{"formula": "substrate-free HfO₂ film with a thickness of 6 cation layers, cut parallel to the (001) plane of the polar Pca21 crystal", "case": "polar axis c, 1×2 cell, with 2 × (OH⁻ added on the positive face and H⁺ added on the negative face), doped with 1 N for O and 1 F for O per 52 Å² cell, dopants in the middle layers", "xc": "LDA on r2SCAN+rVV10 geometries", "remark": "not checked against measurements", "solution energy (taking up HF and NH3 and giving off H2O) [eV per N]": 1.762}